Calculated properties

compound & method & mass density (ρ) [g cm⁻³] & total atomic number density [atoms/nm³] & mean coordination of the cations \\
\hline
a-SiOxNy (N/(N+O) = 0.27) & a learned potential & 2.510 & 75.47 & 3.995 \\